{"formula": "tetragonal In3NaP2Te2", "sg": "P-4m2, #115", "xc": "HSE", "computed smallest valence-to-conduction band gap at the same k-point [eV]": 1.361}